reaction Ru(PhEt)(chd)* + O* → Ru(PhEt)* + cyclo[CH(O)CH2CH2CHCHCH]* on Ru(0001) precovered with 7.5 O per nm², 1.59 nm² cell, PhEt: ethylbenzene, chd: 1,3-cyclohexadiene | r2SCAN+rVV10//rev-vdW-DF2 (remark: the same calculation in rev-vdW-DF2 missed its lab check on clean surfaces' barriers; the clean surface's value is doubtful; only an estimate, as no saddle converged; the clean surface's cell may differ in width; it binds differently on the clean surface) | energy of the transition state less that on the clean surface, both relative to the gas 2.51 eV
reaction RhCp(CO)2* → Rh(CO)2* + (Cp)* on Rh(111) precovered with 5.1 H per nm², supercell area of 1.57 nm² | r2SCAN+rVV10//rev-vdW-DF2 (remark: the same calculation in rev-vdW-DF2 missed its lab check on clean surfaces' barriers; only an estimate, as no saddle converged; the slab's lower magnetic state isn't used; DFT didn't follow the whole path; the clean surface's value is doubtful; it binds differently on the clean surface) | energy of the transition state less that on the clean surface, both relative to the gas 0.09 eV
the reaction Mo(C6H6)2* → Mo(C6H6)* + C6H6* on Mo(110) precovered with 4.6 NH per nm², 1.75 nm² cell | optB88-vdW//rev-vdW-DF2 (remark: the same calculation in rev-vdW-DF2 missed its lab check on clean surfaces' barriers; the clean surface's value is doubtful; the saddle is mainly another motion than the bond's breaking; it binds differently on the clean surface) | energy of the transition state less that on the clean surface, both relative to the gas 1.59 eV